With rev-vdW-DF2//r2SCAN+rVV10, we obtain for dicobalt hexacarbonyl tert-butylacetylene adsorbed on Si0.5Ge0.5(100)-(2×1), with one Cl on each dimer atom (molecularly adsorbed at 0.41 per nm²) (remark: not checked against measurements; one random arrangement of the alloy) an adsorption energy E_ads (negative = exothermic) of -0.54 eV. With harmonic transition-state theory on r2SCAN+rVV10//rev-vdW-DF2, we obtain for the elementary step H₂O₂* → OOH* + H* on O-covered Mo(110) with 10.7 preadsorbed O atoms per nm² (surface cell area 1.12 nm²) (remark: the same calculation in rev-vdW-DF2 missed its lab check on clean surfaces' barriers; the layer has a lower arrangement that the search missed; any barrier to entering the layer is left out; only an estimate, as no saddle converged) a log10 of the unblocked reaction probability per gas-surface encounter at 300 °C (no blocking by the layer) of -1.9. With HSE06, we obtain for an In atom occupying a Ga lattice site next to a Cd atom occupying a Ga lattice site in gallium(III) nitride (GaN) (charge 0, spin 1/2, about Cs symmetry, nucleus: N with 3 Ga at 1.94 to 1.95 Å and 1 Cd at 2.25 Å, with the most spin) an isotropic ¹⁴N hfcc of 20.3 MHz, an axial part b of the ¹⁴N hyperfine interaction (A∥ = a_iso + 2b) of 26.1 MHz, a quadrupolar coupling constant CQ for nitrogen-14 of 3.48 MHz, a η_EFG of 0.00, a Voronoi spin population of the atom of 0.534 electrons and a s-orbital spin population in the atom's PAW sphere of 0.014 electrons. Calculations on a Na atom occupying an Al lattice site in cubic Al₃As₄In (No. 215) (ordered compound, μi set to the pure elements) with rev-vdW-DF2 with HSE06 band edges (remark: not checked against measurements) yield a formation energy with the Fermi level at midgap of 2.10 eV and a favored charge state for the Fermi level at the gap center of -2 e. With optB86b-vdW on r2SCAN geometries, we obtain for Fe at an interstitial site in cubic hafnium mononitride (HfN) (No. 225) (remark: not checked against measurements; it pushes an atom of N off its site) an E_sol(Fe) vs. bulk Fe of 6.93 eV. Calculations on reacted EtCOOH (split into C3H5O2 (on Zr) and H (on O)) on bare monoclinic ZrO2(-111) (coverage 0.75 per nm²) with r2SCAN on r2SCAN+rVV10 geometries (remark: other products may be lower) yield an E_vac(with adsorbate) − E_vac(without adsorbate) of -0.46 eV. With rev-vdW-DF2//r2SCAN+rVV10, we obtain for XeF₂ adsorbate on a hydroxylated In₂O₃(111) surface (bixbyite structure) with a bridging OH coverage of 3.4 per nm² (molecularly adsorbed at 0.56 per nm²) (remark: not checked against measurements; at best metastable, as a reacted form is lower in r2SCAN+rVV10) an adsorption energy E_ads (negative = exothermic) of -0.56 eV. With r²SCAN, we obtain for a Rh atom occupying a Si lattice site in 4H-carborundum (No. 186) (4H host, defect of charge +1 at the Si site having 4 C atoms between 1.89 and 1.90 Å away) (remark: such values missed their lab check) an initial-state C 1s BE shift vs. pristine bulk (one atom at 2.0 Å from the defect center, lower-valued of 2 distinct environments there) of 1.25 eV, an average initial-state C 1s core-level shift (CLS, binding-energy scale) from pristine bulk for 3 atoms in the shell 2.0 Å from the defect center, higher in value of the shell's 2 environments of 1.34 eV, an initial-state C 1s BE shift vs. pristine bulk (one atom, 3.6 Å from defect center) of 0.39 eV and an initial-state contribution to the C 1s XPS binding-energy shift from the pristine crystal, averaged over 2 atoms 4.7 Å from the defect centre of 0.41 eV.